Calculated properties

formula	case	method	remark	result
F/Al(110) at a coverage of 8.9 atoms/nm²	recoil ejection of AlF from the surface, AlF kicked as a unit along the outward surface normal, shared ligands included, bound by 7 Al-Al and 1 F-Al bonds, Al 4.31 Å below the topmost atom, 0.90 nm² supercell, T = 0 K, one 6.032 eV recoil trajectory	r2SCAN molecular dynamics	-	normal translational energy of AlF at t = 206.67 fs 0.09 eV; normal translational energy of AlF at t = 321.09 fs 0.02 eV; normal translational energy of AlF at t = 422.43 fs 0.16 eV; normal translational energy of AlF at t = 474.73 fs 0.30 eV; normal translational energy of AlF at t = 517.23 fs 0.34 eV; normal translational energy of AlF at t = 559.73 fs 0.45 eV
rearranged form of amorphous Al2O3 with OH, then modified (OH replaced by F: 3.6 per nm²)	recoil ejection of AlF from the surface, kick along the outward normal to the group AlF as a whole with ligands that it shared with its neighbours, which has 4 Al-O and 1 F-Al bonds to the surface and whose Al lies 2.39 Å below the highest atom, 1.11 nm² cell at 0 K, one trajectory after a recoil of 28.56 eV	r2SCAN molecular dynamics	a learned potential made the glass	normal translational energy of AlF at t = 4.98 fs 26.48 eV; normal translational energy of AlF at t = 10.23 fs 23.06 eV; normal translational energy of AlF at t = 14.8 fs 20.35 eV; normal translational energy of AlF at t = 20.57 fs 17.08 eV; normal translational energy of AlF at t = 27.42 fs 13.43 eV; normal translational energy of AlF at t = 34.05 fs 10.36 eV